monosodium phosphoramidate in P6$_{3}$ by DFT (r2SCAN) → heat of formation -1.53 eV/atom
strontium disulfide in I4/mcm, temperature: 300, carriers: holes, doping: 19 by phonons at Γ and the response to a field (r²SCAN+rVV10) → static relative permittivity supplied to AMSET 9.1, effective polar optical phonon energy 29 meV
Ge$_{2}$Br in P$\bar{3}$m1 by HSE06 with spin-orbit coupling → offset of the lowest direct bandgap above the fundamental bandgap (HSE06 hybrid functional with spin–orbit interaction) 0.00 eV, HSE06 energy gap without minus with spin-orbit interaction 0.13 eV
RbCuO in I4/mmm by an independent-particle absorption spectrum (r²SCAN, shifted to HSE06's gap) → independent-particle electronic dielectric constant 3.47, static birefringence Δn (IPA) 0.116, long-wavelength refractive index (IPA) 1.86, V-number 12.8, computed offset of the absorption edge above E$_{g}$ 0.34 eV
PbBi2S4 in Pnma by DFT (r2SCAN) → electron effective mass for density of states calculations 0.96 mₑ, m*$_{e}$ along the lightest axis 0.26 mₑ, heaviest principal electron mass 2.07 mₑ, energy separation to the next conduction band at the CBM 0.30 eV, density of states effective mass of holes m$_{dh}$ 0.88 mₑ, lowest hole effective mass in any crystal direction 0.32 mₑ
ZnAl3ZrN5 in R3m by hybrid DFT (HSE06) → computed E$_{g}$^dir 3.18 eV
Ge$_{2}$ON$_{2}$ in Cmc2$_{1}$ by DD-r²SCANH with spin-orbit coupling → DD-r2SCANH minimum direct gap minus fundamental gap 0.17 eV
ScTa$_{3}$C$_{4}$ in Pm$\bar{3}$m by DFT (r2SCAN) → D$_{calc}$ 11.72 g/cm^3, signed distance to the hull of all other phases (positive above) 24 meV per atom, atomization energy per atom 8.08 eV/atom, electronic density of states at the Fermi level N(E$_{F}$) 0.25 per eV per atom
LuCdIn in P-62m by DFT (r2SCAN) → heat of formation -0.41 eV/atom
NaAgTe in P6$_{3}$mc by r²SCAN+rVV10, at 0 K, by one route → P$_{sp}$ 24.1 μC/cm2
CsSnF3 in R3c by hybrid DFT (HSE06) → computed E$_{g}$^dir 4.76 eV
SrAg$_{4}$Bi$_{2}$ in R$\bar{3}$m by optB86b-vdW → net magnetic moment μ 0.00 μB per atom